First-principles data

polar Pca2₁ HfO2 containing Be on 3.12% of cation sites together with compensating O-site vacancies on 1.56% of O sites, (001) film at 0% biaxial strain, one quasi-random Hf31BeO63 cell by DFT (PBEsol) (remark: not checked against measurements) => calculated energy gap (counting any defect levels) 3.8 eV